Task: estimate the r²SCAN result for orthorhombic BaPbTi₂O₆ [Amm2, no. 38].
Answer: atomic volume 13.1 Å3/atom

Q: What does r²SCAN give for HfTiPd6 [P63/mmc]?
A: The density is 11.74 g cm⁻³, the E_compound − E_competing phases is 12 meV/atom, the E_coh is 5.21 eV/atom and the DOS at E_F is 0.21 per eV per atom.

Q: What does r2SCAN+rVV10 give for the (100) surface plane of tetragonal MgZr₃N₄ [I4/mmm, no. 139]?
A: The specific surface energy is 1.79 J m⁻².

Q: What does r²SCAN give for interstitial O in Ti4MoC4 [I4/m]?
A: The excess volume of the cell with one added O atom over the pristine cell is -0.4 Å³ and the M_tot(host cell + one O atom) − M_tot(host cell) is 1.44 μB.

Task: estimate the r2SCAN, against HSE06's band edges result for the point defect Cr_Si in monoclinic ordered BeSiAs₀.₅P₁.₅ [C2, no. 5].
Answer: acceptor level above the VBM 1.22 eV and depth ΔE of the deepest defect level from the closer of E_c and E_v 0.46 eV

Q: What does r2SCANh give for cubic Pb₁₆Ti₁₅WO₄₈ [Fm3̄m, no. 225]?
A: The ΔE_f is -2.47 eV/atom.

Task: estimate the r²SCAN result for the (011) surface plane of orthorhombic ordered Na₀.₅Li₀.₅AgGe [Imm2, no. 44] (remark: on the LiGe side of (011), next to Ge and Li).
Answer: E_a(H₂(g) dissociative adsorption, r2SCAN) 0.69 eV, activation barrier E_a for H₂(ads) dissociation calculated with the r2SCAN functional 0.76 eV and energy of the H₂ dissociation transition state with the r2SCAN functional 0.69 eV

Task: estimate the r²SCAN result for orthorhombic Zr₂HgIn₃ [Cmmm, no. 65].
Answer: ΔE_f -0.37 eV/atom

Q: What does r2SCAN+rVV10 give for tetragonal ZnP₄ [P4₁2₁2, no. 92]?
A: The total magnetic moment per atom is 0.00 μB/atom.

Task: estimate the GGA-PBEsol result for the (210) surface of Zr4TiSiSb2 [I4/mcm].
Answer: specific surface energy 1.79 J m⁻²

Q: What does HSE06 give for tetragonal LiNbWO₆ [P4̄2₁m, no. 113]?
A: The calculated E_g^dir is 3.96 eV and the calculated band gap including spin-orbit coupling is 3.87 eV.

Task: estimate the G0W0 from r2SCAN result for orthorhombic GeAsSe [Pnna, no. 52] (start: r²SCAN).
Answer: smallest vertical quasi-particle gap at the G₀W₀ level with an r²SCAN reference 2.66 eV and direct QP gap minus fundamental QP gap (G_0W_0 from r2SCAN) 0.11 eV

Task: estimate the r2SCAN+rVV10 result for the (110) surface plane of monoclinic CaLa₂Te₄ [P2/m, no. 10].
Answer: specific surface energy 0.54 J m⁻²

Q: What does r²SCAN give for the (110) surface plane of Heusler Ni₂TiAl (non-spin-polarized)?
A: The specific surface energy is 1.98 J m⁻².

Task: estimate the DD-RSH-CAM, as a correction to r2SCAN result for the (010) surface plane of monoclinic LaYO₂(O₂) [Cm, no. 8] (remark: a learned potential puts a cut that couldn't be used 0.33 J/m² lower).
Answer: IP (DD-RSH-CAM) 6.32 eV and electron affinity (EA) from the DD-RSH-CAM hybrid functional -0.64 eV

Q: What does the study of adsorption in HSE06+D4 (starting from r2SCAN+rVV10's structures) give for the (110) surface plane of tetragonal In₂Se₂S [I4₁md, no. 109]?
A: The CO adsorption energy (HSE06+D4) is -0.28 eV.

Task: estimate the r²SCAN result for triclinic Li₈Fe₄O₁₁ [P1, no. 1].
Answer: largest atomic magnetic moment 3.81 μB, spontaneous magnetization 0.00 T and ferromagnetic stabilization energy relative to the lowest competing magnetic order -47 meV per magnetic atom

Task: estimate the r²SCAN result for trigonal Ba₅Cr₅O₁₄ [P3̄m1, no. 164] (face: (0 0 1)).
Answer: surface energy γ of the (001) face with its energetically favored termination 0.52 J m⁻² and WF of the (001) termination with the lowest surface energy 1.79 eV

Task: estimate the r2SCAN+rVV10 result for orthorhombic ZnMo₂Re₂S₈ [Imm2, no. 44].
Answer: shear modulus G 67 GPa and Young's modulus E 169 GPa

Q: What does r2SCAN+rVV10 give for spinel MnCr₂O₄?
A: The largest atomic magnetic moment is 3.91 μB, the spontaneous magnetization is 0.32 T and the ferromagnetic stabilization energy relative to the lowest competing magnetic order is -49 meV per magnetic atom.
Measurements on MnCr2O4 (Fd-3m) find a saturation moment per atom of 0.171 μB (spinel, net moment below Curie temperature, conical spiral structure).

Task: estimate the HSE06 result for tetragonal B₂AsP [I4̄2d, no. 122].
Answer: ΔE_f -0.29 eV/atom

Task: estimate the r2SCAN+rVV10 result for the (010) surface plane of orthorhombic CsI₃ [Pnma, no. 62].
Answer: specific surface energy 0.15 J m⁻²

Q: What does r2SCAN+rVV10 give for tetragonal RbNaO [P4/nmm, no. 129]?
A: The total magnetic moment per atom is 0.00 μB/atom.

Task: estimate the GGA-PBEsol result for cubic YTa₃N₆ [Ia3̄, no. 206].
Answer: compression modulus 228 GPa